Simulation summary

[PET-MAD-S 1.6 (machine-learned potential)] Ca2Pd3Ga in R-3m: shear modulus (Hill average) = 37.78 GPa, Young's modulus (Hill average) = 99.12 GPa, elastic constant C11 = 152.4 GPa, elastic constant C12 = 54.56 GPa, elastic constant C13 = 51.26 GPa, elastic constant C33 = 172.0 GPa
[PBEsol] Ti3Fe2Ru4Si3 in Imm2: shear modulus (Hill average) = 140.2 GPa, Young's modulus (Hill average) = 356.3 GPa, highest zone-centre vibration of the computed cell = 383.1 cm⁻¹, energy of mixing from TiFe2Si and TiRu2Si in the Fm-3m structure = 31.49 meV/atom, Poisson's ratio (Hill average) = 0.271, longitudinal speed of sound in a polycrystal = 7.360 km/s
[PET-OMat-S (machine-learned potential)] BeCd2SeTe2 in Imm2: shear modulus (Hill average) = 18.75 GPa, Young's modulus (Hill average) = 49.29 GPa, Poisson's ratio (Hill average) = 0.315, longitudinal speed of sound in a polycrystal = 3.587 km/s, transverse speed of sound in a polycrystal = 1.865 km/s, elastic Debye temperature = 201.9 K
[EAM (force field)] CoCu2Al3 in P3m1 (remark: doubtful: it relaxed to a cell whose proportions differ from the given one's by over 8%): shear modulus (Hill average) = 31.40 GPa, Young's modulus (Hill average) = 84.48 GPa, elastic constant C11 = 140.1 GPa, elastic constant C12 = 67.42 GPa, elastic constant C13 = 62.10 GPa, elastic constant C33 = 156.5 GPa